glassy InGaZnO4, O atom (bonded to 2 In and 1 Ga; 3.09 Å from the defect) at an O vacancy holding one H (charge +1; as H on metal; the missing O was bonded to 2 In and 1 Ga; nearest metals Ga at 1.8 Å, In at 2.2 Å, In at 3.0 Å, Ga at 3.7 Å and Ga at 3.7 Å)
functional: LAK on r2SCAN geometries
remark: such values missed their lab check; a learned potential made the glass
quadrupole coupling C_Q of ¹⁷O: 3.92 MHz